We ran r2SCAN on HSE06 geometries on interstitial Hf in monoclinic HfO2 (space group P21/c) (charge +3, spin 1/2, about C1 symmetry, nucleus: Hf with 7 O at 2.02 to 2.38 Å and 1 Hf at 2.56 Å, part of the defect and with the most spin) (remark: hardly checked against measurements for such a metal; the orbital term is left out, and may be large; the isotropic part lacks core polarization) and found that its isotropic hyperfine coupling constant of ¹⁷⁷Hf is -4.67 MHz and its ¹⁷⁷Hf dipolar HFC A<sub>dip</sub> (A∥ = A<sub>iso</sub> + 2A_dip) is 13.7 MHz. When the tetragonal (P42/nmc) phase of HfO<sub>2</sub> doped with Pb on 6.25% of cation sites, with 3.12% of the O sites vacant for charge compensation (stress-free, Hf<sub>30</sub>Pb<sub>2</sub>O<sub>62</sub> SQS supercell, one configuration) is calculated with DFT-HSE06 (remark: not checked against measurements; the tetragonal cell is distorted, and is tetragonal only on average), the one third of the trace of the optical dielectric tensor is 4.49. We ran HSE06-D3(BJ)//r2SCAN+rVV10 on the reaction H2(g) + CH3* → H* + CH4(g) (exchange with a surface group; the molecule's H atom bonds to the surface group's C atom, and the rest of the molecule stays on the surface) at a surface Ga atom on otherwise clean GaN(11-20) (a neighbouring N bears H, 1.14 nm² cell) (remark: not checked against measurements) and found that its reaction energy after desorption of the gaseous product, relative to the separated reactants is 0.30 eV, its pre-desorption reaction energy, from separated reactants to adsorbed products is -0.07 eV and its energy cost of desorbing the gaseous product from the surface is 0.36 eV. We ran r2SCAN on r2SCAN+rVV10 geometries on intact adsorbed AlMe2F on uncovered (111) face of copper (adsorption density 1.14 nm⁻²) and found that its work function Φ of the adsorbate/substrate system is 4.83 eV. When a vacancy of O next to a vacancy of O in alpha-quartz SiO2 (space group P3221) (charge +1, spin 1/2, about C1 symmetry, nucleus: Si with 4 O at 1.58 to 1.81 Å, part of the defect, 4.85 Å from the atom with the most spin) is calculated with r2SCAN on HSE06 geometries (remark: this charge is never the stable one), the Voronoi atomic spin population ρ is 0.000 electrons. We ran optB88-vdW//rev-vdW-DF2 on the reaction 1/2 [RuCl2(CO)3]2(g) + HCOOH(g) → Ru(s) + CO2(g) + 3 CO(g) + 2 HCl(g) (remark: this method missed its lab check, putting depositions too far uphill) and found that its reaction energy without zero-point or thermal corrections is 3.23 eV, its reaction free energy ΔG(T = 200 °C, p<sub>i</sub> = 1 bar for each gas) is -0.17 eV, its reaction free energy ΔG(T = 300 °C, p<sub>i</sub> = 1 bar for each gas) is -0.79 eV and its reaction free energy ΔG(T = 400 °C, p<sub>i</sub> = 1 bar for each gas) is -1.41 eV. We ran rev-vdW-DF2//r2SCAN+rVV10 on the reaction Hf(NMe2)3* → Hf(NMe2)2* + NMe2* (further dissociation; following Hf(NMe2)4 → Hf(NMe2)3* + NMe2*; the grafted Hf is bonded to two O of the surface) on bare amorphous InGaZnO4 (1.16 nm² supercell) (remark: not checked against measurements; one patch of a glass that a learned potential made; other bonds change too; the initial surface has a lower form) and found that its reaction energy is 0.11 eV. When the reaction Mo(CO)6 → Mo(CO)5* + CO at a full inhibitor layer of butylphosphonic acid (bound by BuPO3H2 + OH* → PC4H10O3* + H2O; 5.4 per nm²), less one molecule per cell, on a-Al<sub>2</sub>O<sub>3</sub> with an OH site density of 7.2 sites/nm² (surface cell area 1.11 nm², p = 10 Pa) is calculated with transition-state theory on ωB97M-V//r2SCAN+rVV10 (remark: not checked against measurements; from a constrained structure, not a true saddle; one patch of a glass that a learned potential made; the reference layer relaxed to a lower form; the slab has a lower form; with estimated vibrations), the log10 of the rate constant from the adsorbed state in s⁻¹ at 250 °C is -35.6. When an O atom (bonded to 3 In and 1 Zn; 2.99 Å from the defect) at interstitial H (charge -1; as H on metal; nearest metals Zn at 1.7 Å, In at 1.9 Å, Ga at 2.4 Å, Zn at 3.2 Å and In at 3.3 Å) in non-crystalline In–Ga–Zn oxide with [In]:[Ga]:[Zn] = 3:1:2 is calculated with DFT-r2SCAN (remark: not checked against measurements; a learned potential made the glass; usually not the lowest form at this charge; without the cell's charged background, about 0.2 eV higher per unit of positive charge; with the core hole its sign may differ), the initial-state ΔBE(O 1s) vs. the O mean in the defect-free film is 0.00 eV and the initial-state chemical shift of the O 1s XPS binding energy from the same atom's defect-free value is -0.03 eV. When the reaction N2H4 → NHNH2* + H* (dissociative adsorption) on bare Si(100), with buckled dimers (p(2×2)) (1.18 nm² cell) is calculated with HSE06-D3(BJ)//r2SCAN+rVV10 (remark: its k-points omit Γ, so the gap may be too wide), the theoretical electronic gap of the thin slab model with its surface states prior to the reaction step is 0.80 eV, the E<sub>HOMO</sub> − E<sub>vac</sub> of the slab before the reaction step is -5.51 eV, the energy of the slab's lowest unoccupied state relative to the vacuum level before reaction is -4.71 eV, the theoretical transition-state bandgap of the thin slab with surface states included is 0.80 eV and the theoretical thin-slab band gap including surface states with the products adsorbed is 0.71 eV. We ran transition-state theory with Eckart tunneling on PBE0-D3(BJ)//ωB97X-D3(BJ) on the gas-phase abstraction Cu(acac)2 + OH → Cu(CH3C(O)CHC(CH2)O)(acac) + H2O (acac: acetylacetonate) (remark: not checked against measurements) and found that its log10 of the bimolecular rate constant in cm³/(molecule·s) at 100 °C (high-pressure limit) is -10.4, its log10 of the bimolecular rate constant in cm³/(molecule·s) at 200 °C (high-pressure limit) is -10.8, its log10 of the bimolecular rate constant in cm³/(molecule·s) at 300 °C (high-pressure limit) is -11.1 and its log10 of the bimolecular rate constant in cm³/(molecule·s) at 400 °C (high-pressure limit) is -11.3. We ran PBE0-D3(BJ) on r2SCAN+rVV10 geometries on one CO2 molecule in organosilicate glass (SiCOH) with 25% of its bridges as Si-CH<sub>2</sub>-Si (Si<sub>32</sub>C<sub>16</sub>O<sub>48</sub>H<sub>32</sub> model) (at one cell's bottleneck, in a ring of 8 Si, 2 C and 6 O atoms, centred 2.06 Å from the nearest atom of the undisturbed glass, closest contact C to H 2.25 Å) (remark: not checked against measurements; the glass is a bond-switching model) and found that its E<sub>a</sub> for permeation (highest transition state on the easiest route through the glass vs. the free gas) is 0.64 eV and its overall diffusion barrier along the optimal minimum-energy path (MEP) through the glass, referenced to the lowest-energy site is 1.09 eV. We ran rev-vdW-DF2 on CH<sub>3</sub>CHCH<sub>2</sub> adsorbed on (100)-oriented CoSi with Co/Si termination after predeposition of 15.4 Si atoms/nm² (supercell area of 1.17 nm²) (remark: the surface itself rearranges) and found that its q<sub>Bader</sub>(ads) is -1.22 e, its Δφ on adsorption is -0.28 eV and its ω<sub>max</sub> of the adsorbate (harmonic) is 2986 cm^-1. When the reaction Ru(tmm)(CO)3 → Ru(tmm)(CO)2* + CO (Ru(tmm)(CO)3 = tricarbonyl(trimethylenemethane)ruthenium) at a full inhibitor layer of aniline (bound by aniline + OH* → C6H6N* + H2O; 2.3 per nm²), less one molecule per cell, on hydroxylated monoclinic ZrO<sub>2</sub> (-111) surface with a bridging OH density of 4.5 nm⁻² (surface cell area 1.33 nm²) is calculated with r2SCAN+rVV10 (remark: not checked against measurements; an unconfirmed saddle), the TS energy relative to separated reactants is 0.88 eV, the barrier height measured from the adsorbed state is 1.86 eV and the E<sub>TS</sub>(inhibited) − E<sub>TS</sub>(uninhibited), each at its best site is 0.18 eV. When H2 adsorbed on a full inhibitor layer of pyrrole (bound by pyrrole → C4H4N* + ½ H2; 4.6 per nm²) on bare Mo(110) (1.54 nm² cell, gas at 10 Pa) is calculated with transition-state theory on rev-vdW-DF2//r2SCAN+rVV10 (remark: r2SCAN+rVV10 missed its lab check on layers' densities and losses), the log10 of the equilibrium fractional coverage of the molecular (non-dissociated) precursor state at 250 °C, ignoring its reactions is -7.7. When an O atom (bonded to 3 In and 1 Ga; 3.91 Å from the defect) at interstitial H (charge -1; as a hydroxyl; nearest metals Ga at 2.4 Å, In at 2.5 Å, Ga at 3.0 Å, In at 3.3 Å and Ga at 3.3 Å) in non-crystalline In–Ga–Zn oxide with [In]:[Ga]:[Zn] = 1:2:1 is calculated with LAK on r2SCAN geometries (remark: such values missed their lab check; a learned potential made the glass; metals trap two of the electrons, and in HSE06 such forms are almost never as stable as charge +1; includes a lasting rearrangement of the glass), the C_Q (e²qQ/h) of ¹⁷O is 3.67 MHz.